At the HLE16 level, a (110)-oriented surface of BeCdSe2 (space group I-42d) (6.0 Å film) shows an ionization potential of 7.2 eV.
According to MVS, Re substituting for Si in Ta2Si (space group I4/mcm) (1 in 8) has a density of states within about 0.4 eV of the Fermi energy of 0.539 states/eV per atom.
According to r²SCAN, a (110)-oriented surface of GeSi3 (space group I-42d) (3.9 Å film, hydrogen-capped) has an ionization potential of 5.2 eV.
At the HISS level, the (101) surface of SrB2C2 (space group I4/mcm) (8.9 Å film) shows an ionization potential of 4.2 eV.